Simulation summary

- bare monoclinic-phase HfO₂ (001) substrate, C atom (bonded to 3 H and N; C-N 1.50 Å; one of 2 alike) of intact adsorbed SiMe2(NMe2)2, areal coverage of 0.95 per square nanometer: r2SCAN+rVV10 (remark: the surface is metastable, as it has a lower form; a bond of the surface opens) smallest bonded C–H distance 1.09 angstrom, d_max(C–H) 1.10 angstrom, Δz above the uppermost heavy atom of the adsorbate-free surface 1.6 angstrom
- Ga₂O₃ with an amorphous structure, Ga atom (neighbours O at 1.90, 1.92, 1.95 and 2.07 Å; H at 1.60 Å; nearest metal Ga at 2.95 Å; 1.6 Å from the defect) at interstitial H (charge -1; as H on metal; nearest metals Ga at 1.6 Å, Ga at 2.3 Å, Ga at 3.0 Å, Ga at 3.1 Å and Ga at 3.2 Å): HSE06 on r2SCAN geometries (remark: such values missed their lab check; a learned potential made the glass; usually not the lowest form at this charge) ⁷¹Ga QCC (C_Q) -20.0 MHz, electric-field-gradient (EFG) asymmetry η 0.65
- OCH₃-terminated α-cristobalite SiO₂(101) (4.9 OCH₃/nm²), C atom (in CH3; bonded to 3 H, and to C of the surface) of reacted InMe3 (split into C2H6In (on O) and C2H6 (with CH3 from the slab, with no bond to the surface)), areal coverage of 0.61 per square nanometer: r2SCAN on r2SCAN+rVV10 geometries (remark: other products may be lower) Q_Bader of C (ground state) -0.05 e, C Bader charge (core-hole state, incl. hole charge) -1.13 e, core-hole-induced increase in the adsorbate's Bader electron count (overestimates CT) 0.63
- TaSi₂ (tantalum disilicide) [P6₂22, no. 180], H diffusing interstitially: r2SCAN+rVV10 on rescaled r2SCAN geometries (remark: not checked against measurements) migration energy for three-dimensional diffusion excluding zero-point energy 0.55 eV, ZPE-corrected 3D migration barrier (ZPE from r2SCAN) 0.52 eV
- hydroxylated wurtzite ZnO(0001) (5.6 bridging OH/nm²), surface Zn atom (bonded to 3 O, and to C of the adsorbate; 1.0 Å below the adsorbate-free surface's top heavy atom) beside reacted GaEt3 (split into C4H10Ga (on O) and C2H5 (on Zn)), areal coverage of 0.92 per square nanometer: r2SCAN ΔSCF on r2SCAN+rVV10 geometries (remark: its lab check passed, but had no case like this; the slab has an unscreened polarization field; the slab's own field lowers the top's lines by roughly 0.2 eV against the substrate's; other products may be lower) Zn 2p3/2 core-level shift with respect to the substrate line -0.13 eV, Zn 2p3/2 initial-state shift vs. the substrate line 0.15 eV
- amorphous phase of In-Ga-Zn-O with 1:4:1 cation stoichiometry, O atom (bonded to 3 Ga at 1.81 to 1.97 Å), pristine, quenched model 3: r2SCAN with semicore states (remark: such values missed their lab check; a learned potential made the glass) ¹⁷O quadrupole coupling constant (C_Q) 3.63 MHz
- zinc-blende CdTe [F-43m], In on Cd's site next to interstitial H, charge 0, C3v symmetry, local vibrational mode: the 2nd highest of 3, a bend or wag of H across its bond to In, 2-fold degenerate: r2SCAN harmonic frequency shift on replacing the defect's hydrogen with deuterium -162.4 cm⁻¹, H/D wavenumber ratio in the harmonic approximation on deuteration of the defect 1.407
- amorphous In-Ga oxide (In:Ga = 1:2), Ga atom (bonded to 4 O; 3.63 Å from the defect) at an O vacancy (charge 0; the missing O was bonded to 2 Ga; nearest metals Ga at 1.6 Å, Ga at 1.7 Å, Ga at 2.6 Å, In at 3.3 Å and In at 3.5 Å): LAK on r2SCAN geometries (remark: such values missed their lab check; a learned potential made the glass) ⁷¹Ga QCC (C_Q) 20.6 MHz
- wurtzite GaN [P63mc], Al on Ga's site next to B on Ga's site, charge +1, spin 1/2, about Cs symmetry, nucleus: Ga with 4 N at 1.93 to 2.05 Å, 5.23 Å from the atom with the most spin, mean of 2 alike: DD-PBE0 on HSE06 geometries C_Q(⁶⁹Ga) 24.7 MHz, Voronoi spin population of the atom 0.001 electrons
- amorphous phase of In-Ga-Zn-O with 3:2:1 cation stoichiometry, O atom (neighbours Ga at 1.82 Å (which has 3 O), In at 2.15 Å (5 O), In at 2.20 Å (6 O); 3.65 Å from the defect) at an O vacancy holding one H (charge 0; as H on metal; the missing O was bonded to 1 In, 1 Ga and 2 Zn; nearest metals Zn at 1.9 Å, Ga at 1.9 Å, Zn at 2.4 Å, In at 2.4 Å and Ga at 2.6 Å): LAK on r2SCAN geometries (remark: not checked against measurements; a learned potential made the glass; this form is never the stable one in HSE06) one-third of the trace of the ¹⁷O hyperfine tensor -30.0 MHz, principal ¹⁷O HFCC (smallest in magnitude) -17.7 MHz, ¹⁷O HFC tensor principal value of intermediate magnitude -17.9 MHz, largest-magnitude ¹⁷O A-tensor principal component -54.5 MHz
- rutile (titania), Fe incorporated on the Ti sublattice, spin state with total moment 4 μB for defect charge +2 and 3 μB for defect charge +1: HISS (remark: one charge is never the lowest (negative U); the spin is unsure; depends on the cell's size; the host itself traps this carrier about as well; this method missed its lab check) transition level ε(+/2+) measured from the VBM 0.86 eV, transition level ε(+/2+) measured down from the CBM 3.30 eV
- diamond (Fd-3m) with As on 0.781% of the C sites (1.4×10²¹ cm⁻³), periodic array of neutral dopants, at the undoped r2SCAN lattice, no spin-orbit coupling: TASK on r2SCAN geometries (remark: not checked against measurements) relative band velocity at E_F (doped/undoped, with the dopant-array band-folding correction) 1, spectral weight of the unfolded band at the Fermi surface 87 %, projection of the band onto As atoms at the Fermi surface 6.7 %, wavefunction weight of the undoped band on the replaced atom at k_F 0.8 %